Computed values

GaTl5F8 in F-43m, no. 216 was studied in r2SCAN meta-GGA, where its shortest Ga–F bond length equals 1.77 Å and its shortest Tl–F bond length equals 2.55 Å.
Th2NaK3O6 in C2/c, no. 15 was studied in r2SCAN meta-GGA, where its shortest Th–O bond length equals 2.34 Å, its shortest Na–O bond length equals 2.60 Å and its shortest K–O bond length equals 2.68 Å.
Within r²SCAN+rVV10, NbS2 in R3m, no. 160 is found to have a shortest Nb–S bond length of 2.47 Å.
Within r2SCAN meta-GGA, SrSO4 in Cmcm, no. 63 is found to have a shortest S–O bond length of 1.48 Å and a shortest Sr–O bond length of 2.51 Å.
Within r2SCAN meta-GGA, NiV2Si in P4/mmm, no. 123 is found to have a shortest Ni–Si bond length of 2.47 Å and a NN V–V separation of 2.47 Å.
Co5V2O12H4 in C2/m, no. 12 was studied in r²SCAN+U, where its shortest O–H bond length equals 0.97 Å, its shortest V–O bond length equals 1.72 Å and its shortest Co–O bond length equals 2.00 Å.
Within r²SCAN+rVV10, C16H20CuN4O6 in P-1, no. 2 is found to have a shortest H–O bond length of 0.97 Å, a shortest H–C bond length of 1.07 Å, a shortest C–O bond length of 1.25 Å, a shortest N–C bond length of 1.32 Å, a NN C–C separation of 1.36 Å and a shortest Cu–O bond length of 1.94 Å.
Within r²SCAN+U, CoTlF4 in C2/c, no. 15 is found to have a shortest Co–F bond length of 1.83 Å and a shortest Tl–F bond length of 2.63 Å.